{"formula": "amorphous InGaZnO4 of low density (5.53 g/cm³)", "case": "O atom (bonded to 1 In, 1 Ga and 1 Zn; 3.40 Å from the defect) at interstitial H (charge +1; as a hydroxyl; nearest metals Zn at 2.3 Å, Zn at 2.4 Å, In at 2.5 Å, Ga at 2.7 Å and Ga at 3.4 Å)", "xc": "r²SCAN", "remark": "not checked against measurements; a learned potential made the glass; without the cell's charged background, about 0.2 eV higher per unit of positive charge; with the core hole its sign may differ", "initial-state O 1s binding energy relative to the average for oxygen in the defect-free film [eV]": -0.45, "initial-state oxygen 1s core-electron binding energy minus that of the same atom without the defect [eV]": 0.24}